Compound & Case & Theory & Remark & Result \\
\hline
OH-terminated amorphous HfO$_{2}$ (6.7 OH nm⁻²) & reaction OH* + PhCOOH → C7H5O2* + H2O (PhCOOH = benzoic acid), 1.19 nm² slab cell, gas phase at 10 Pa & transition-state theory on ωB97M-V//r2SCAN+rVV10 & r2SCAN+rVV10 missed its lab check on sticking probabilities; no saddle was found; one patch of a glass that a learned potential made; other bonds change too; the product can fall back, so it assumes a further step that takes 1 s; with estimated vibrations & log10 of the net rate per site in s⁻¹, ignoring competing reactions (150 °C) -1.4; log10 of the net rate per site in s⁻¹, ignoring competing reactions (250 °C) -0.9; log10 of the net rate per site in s⁻¹, ignoring competing reactions (350 °C) 1.0; log10 of the net rate per site in s⁻¹, ignoring competing reactions (450 °C) 1.2 \\
a free-standing (111) film of 3 cation layers cut from polar orthorhombic (Pca21) Hf0.5Zr0.5O2 & polar axis c, Hf and Zr in alternate planes, with 1 × (OH⁻ added on the positive face and H⁺ added on the negative face) per 45 Å² cell & r2SCAN+rVV10 & not checked against measurements & mean bond length of O bound to 2 cations (at the polarization's negative face) 2.00 Å; mean Bader charge of O bound to 2 cations (at the polarization's negative face) -1.27 e; mean bond length of O bound to 3 cations (at the polarization's negative face) 2.15 Å; mean Bader charge of O bound to 3 cations (at the polarization's negative face) -1.34 e; mean bond length of O bound to 4 cations (at the polarization's negative face) 2.18 Å; mean Bader charge of O bound to 4 cations (at the polarization's negative face) -1.33 e \\
(31$\bar{4}$0)-plane 180° domain wall of wz-GaN & IDB*-type boundary kinked every 3½ cells, advancing by displacement of its kinks, biaxially strained by -3% in the plane normal to the polar axis & r2SCAN+rVV10 & not checked against measurements & wall energy 452.6 mJ/m²; barrier for the whole wall to move one step 199.2 mJ/m²; field that removes the barrier for the whole wall to move at 0 K 32 MV/cm; change in polarization across the wall 294.6 μC/cm² \\
an N dangling bond (backed by two Si) near the interface of SiO2 on Si3N4 & 4.4 Å into the amorphous Si3N4 from interface 1 & r²SCAN & one site in one model; one charge is only metastable; the glass itself may hold the carrier; the same calculation in HSE06 missed its lab check & transition level above valence band of amorphous Si3N4 (+1/0) -0.25 eV \\